Calculated properties

We ran HSE06+rVV10 on r2SCAN+rVV10 geometries on single Ti atom on free-standing monolayer 1H-WSe2 with one Se of the top layer substituted by O (remark: the same calculation in r2SCAN+rVV10 missed its lab check; a lower state that displaces an atom of the sheet isn't counted) and found that its binding energy (at its deepest site, against the free atom, positive if bound) is 2.71 eV and its energy relative to an adatom on the pristine sheet (at its deepest site) is -1.35 eV.
When one Au atom on free-standing graphene with a trivacancy is calculated with RPBE on r2SCAN+rVV10 geometries (remark: the same calculation in r2SCAN+rVV10 missed its lab check), the binding energy (at its deepest site, against the free atom, positive if bound) is 3.01 eV and the energy relative to an adatom on the pristine sheet (at its deepest site) is -3.22 eV.
We ran rev-vdW-DF2 on r2SCAN+rVV10 geometries on single Na atom on suspended 1H-MoS2 monolayer with a nearest opposite-face pair of S vacancies at 2% biaxial tension (remark: the same calculation in r2SCAN+rVV10 missed its lab check) and found that its binding energy (at its deepest site, against the free atom, positive if bound) is 2.24 eV, its energy relative to the free atom (at the transition state for passing through) is 2.78 eV, its energy relative to an adatom on the pristine sheet (at its deepest site) is -0.75 eV and its energy relative to an adatom on the pristine sheet (at the transition state for passing through) is 4.28 eV.
When free-standing pristine h-BN monolayer with one Ti adatom is calculated with r2SCAN+rVV10 (remark: this method missed its lab check), the binding energy (at its deepest site, against the free atom, positive if bound) is 0.84 eV, the energy relative to the free atom (at the transition state for passing through) is 3.82 eV, the energy relative to bulk Ti (at its deepest site) is 4.04 eV and the energy relative to bulk Ti (at the transition state for passing through) is 8.69 eV.
We ran RPBE on r2SCAN+rVV10 geometries on lone iridium adatom on suspended monolayer graphene with a subnanometre one-ring pore (six C atoms removed) whose 6 edge atoms are each capped by one hydrogen atom (remark: the same calculation in r2SCAN+rVV10 missed its lab check; a lower state that displaces an atom of the sheet isn't counted) and found that its binding energy (at its deepest site, against the free atom, positive if bound) is 1.55 eV and its energy relative to an adatom on the pristine sheet (at its deepest site) is -0.90 eV.
When lone zinc atom on a free-standing one-layer 1T-PtSe2 membrane with one missing Se atom in the top face is calculated with rev-vdW-DF2 on r2SCAN+rVV10 geometries (remark: the same calculation in r2SCAN+rVV10 missed its lab check), the binding energy (at its deepest site, against the free atom, positive if bound) is 1.25 eV, the energy relative to the free atom (at the transition state for passing through) is 0.19 eV, the energy relative to an adatom on the pristine sheet (at its deepest site) is -1.27 eV and the energy relative to an adatom on the pristine sheet (at the transition state for passing through) is 0.17 eV.
When single Cr atom on freestanding pristine graphene is calculated with r2SCAN+rVV10 (remark: this method missed its lab check), the binding energy (at its deepest site, against the free atom, positive if bound) is 0.42 eV, the energy relative to the free atom (at the transition state for passing through) is 7.50 eV, the energy relative to bulk Cr (at its deepest site) is 3.33 eV and the energy relative to bulk Cr (at the transition state for passing through) is 11.25 eV.
When the B-B pair (interstitial B) in Cu (Fm-3m) (108-site supercell, 3.96 Å apart, sharing 1 host neighbour, each B beside 6 Cu) is calculated with RPBE on rescaled r2SCAN geometries (remark: not checked against measurements; the lone B has another site of nearly the same energy; the interaction reaches far, so further shells and periodic images may matter; may not be converged with the k-mesh), the binding energy (positive if they attract) is 0.101 eV.
When one Cs atom on suspended single-layer 1H-MoS2 with two vertically aligned S vacancies, one per face is calculated with HSE06+rVV10 on r2SCAN+rVV10 geometries (remark: the same calculation in r2SCAN+rVV10 missed its lab check), the binding energy (at its deepest site, against the free atom, positive if bound) is 3.34 eV, the energy relative to the free atom (at the transition state for passing through) is 4.23 eV, the energy relative to an adatom on the pristine sheet (at its deepest site) is -1.16 eV and the energy relative to an adatom on the pristine sheet (at the transition state for passing through) is 6.41 eV.
We ran HSE06+rVV10 on r2SCAN+rVV10 geometries on lone titanium adatom on suspended monolayer graphene with a subnanometre pore of one missing C6 ring, its 6 rim atoms replaced by oxygen (remark: the same calculation in r2SCAN+rVV10 missed its lab check; a lower state that displaces an atom of the sheet isn't counted) and found that its binding energy (at its deepest site, against the free atom, positive if bound) is 1.56 eV and its energy relative to an adatom on the pristine sheet (at its deepest site) is -0.21 eV.
We ran rev-vdW-DF2 on r2SCAN+rVV10 geometries on single W atom on freestanding InSe monolayer with one Se vacancy in the top Se layer (remark: the same calculation in r2SCAN+rVV10 missed its lab check) and found that its binding energy (at its deepest site, against the free atom, positive if bound) is 5.85 eV and its energy relative to an adatom on the pristine sheet (at its deepest site) is -4.28 eV.
We ran rev-vdW-DF2 on r2SCAN+rVV10 geometries on isolated Sb atom on substrate-free 1T-TiS2 single layer with a cross-layer S vacancy pair on nearest-neighbour top and bottom sites (remark: the same calculation in r2SCAN+rVV10 missed its lab check; includes a lasting relaxation of the sheet; the empty opening is metastable) and found that its binding energy (at its deepest site, against the free atom, positive if bound) is 2.58 eV, its energy relative to the free atom (at the transition state for passing through) is -1.45 eV, its energy relative to an adatom on the pristine sheet (at its deepest site) is -0.69 eV and its energy relative to an adatom on the pristine sheet (at the transition state for passing through) is 0.43 eV.
When single Pt atom on free-standing monolayer 1H-WSe2 with one Se of the top layer substituted by O is calculated with rev-vdW-DF2 on r2SCAN+rVV10 geometries (remark: the same calculation in r2SCAN+rVV10 missed its lab check), the binding energy (at its deepest site, against the free atom, positive if bound) is 2.68 eV, the energy relative to the free atom (at the transition state for passing through) is -0.09 eV, the energy relative to an adatom on the pristine sheet (at its deepest site) is -0.02 eV and the energy relative to an adatom on the pristine sheet (at the transition state for passing through) is 2.58 eV.
We ran rev-vdW-DF2 on r2SCAN+rVV10 geometries on one Cs atom on free-standing graphene with a trivacancy (remark: the same calculation in r2SCAN+rVV10 missed its lab check) and found that its binding energy (at its deepest site, against the free atom, positive if bound) is 2.72 eV, its energy relative to the free atom (at the transition state for passing through) is 3.06 eV, its energy relative to an adatom on the pristine sheet (at its deepest site) is -1.19 eV and its energy relative to an adatom on the pristine sheet (at the transition state for passing through) is 4.59 eV.
When lone K atom on a substrate-free pristine 1T-TiS2 single layer is calculated with rev-vdW-DF2 on r2SCAN+rVV10 geometries (remark: the same calculation in r2SCAN+rVV10 missed its lab check), the binding energy (at its deepest site, against the free atom, positive if bound) is 3.21 eV and the energy relative to the free atom (at the transition state for passing through) is 2.61 eV.
We ran r2SCAN meta-GGA on interstitial N paired with F sitting off-centre in the Al vacancy in Al (Fm-3m, #225) (pair at 2.46 Å in a cell of 108 lattice sites, bridged by 2 host atoms, 3 Al in the first shell of F, 4 in that of N) (remark: not checked against measurements; may include binding to the vacancy beside F; the interaction reaches far, so further shells and periodic images may matter) and found that its binding energy (positive if they attract) is 0.286 eV.
When Sc adatom on free-standing graphene with a 21.8° tilt grain boundary of pentagon-heptagon pairs is calculated with HSE06+rVV10 on r2SCAN+rVV10 geometries (remark: the same calculation in r2SCAN+rVV10 missed its lab check), the binding energy (at its deepest site, against the free atom, positive if bound) is 2.34 eV, the energy relative to the free atom (at the transition state for passing through) is 3.87 eV, the energy relative to an adatom on the pristine sheet (at its deepest site) is -1.14 eV and the energy relative to an adatom on the pristine sheet (at the transition state for passing through) is 5.07 eV.
When one In atom on a free-standing trigonal-prismatic (1H) MoSe2 monolayer with two adjacent Se top-bottom pairs missing is calculated with RPBE on r2SCAN+rVV10 geometries (remark: the same calculation in r2SCAN+rVV10 missed its lab check), the binding energy (at its deepest site, against the free atom, positive if bound) is 1.88 eV, the energy relative to the free atom (at the transition state for passing through) is -0.79 eV, the energy relative to an adatom on the pristine sheet (at its deepest site) is -1.40 eV and the energy relative to an adatom on the pristine sheet (at the transition state for passing through) is -0.31 eV.
When the Ti-N pair (Ti on Ir's site and interstitial N) in Ir (Fm-3m) (108-site supercell, 4.22 Å apart, sharing 1 host neighbour, N beside 4 Ir) is calculated with RPBE on rescaled r2SCAN geometries (remark: not checked against measurements), the binding energy (positive if they attract) is 0.048 eV.
When one Pt atom on free-standing monolayer 1H-MoS2 with two neighbouring S vacancies in the upper face is calculated with RPBE on r2SCAN+rVV10 geometries (remark: the same calculation in r2SCAN+rVV10 missed its lab check), the binding energy (at its deepest site, against the free atom, positive if bound) is 4.54 eV, the energy relative to the free atom (at the transition state for passing through) is -0.06 eV, the energy relative to an adatom on the pristine sheet (at its deepest site) is -2.40 eV and the energy relative to an adatom on the pristine sheet (at the transition state for passing through) is 2.07 eV.
When a single Ga adatom on suspended graphene with a six-atom vacancy formed by removing one hexagonal ring is calculated with rev-vdW-DF2 on r2SCAN+rVV10 geometries (remark: the same calculation in r2SCAN+rVV10 missed its lab check), the binding energy (at its deepest site, against the free atom, positive if bound) is 5.62 eV and the energy relative to an adatom on the pristine sheet (at its deepest site) is -4.60 eV.
When lone Mo atom on a substrate-free pristine 1T-ZrS2 single layer is calculated with HSE06+rVV10 on r2SCAN+rVV10 geometries (remark: the same calculation in r2SCAN+rVV10 missed its lab check; may not be converged), the binding energy (at its deepest site, against the free atom, positive if bound) is 3.51 eV and the energy relative to the free atom (at the transition state for passing through) is -0.84 eV.
When one Ir atom on free-standing monolayer 1H-MoS2 with two S vacancies, one in each face and as close as they can be, at 6% biaxial tension is calculated with r2SCAN+rVV10 (remark: this method missed its lab check), the binding energy (at its deepest site, against the free atom, positive if bound) is 8.30 eV, the energy relative to the free atom (at the transition state for passing through) is -7.95 eV, the energy relative to bulk Ir (at its deepest site) is -0.72 eV and the energy relative to bulk Ir (at the transition state for passing through) is -0.37 eV.
We ran HSE06+rVV10 on r2SCAN+rVV10 geometries on single Al atom on a freestanding h-BN monolayer with a tetravacancy made by removing one boron atom and its three nearest neighbours (remark: the same calculation in r2SCAN+rVV10 missed its lab check) and found that its binding energy (at its deepest site, against the free atom, positive if bound) is 1.29 eV, its energy relative to the free atom (at the transition state for passing through) is 0.49 eV, its energy relative to an adatom on the pristine sheet (at its deepest site) is -0.97 eV and its energy relative to an adatom on the pristine sheet (at the transition state for passing through) is 0.81 eV.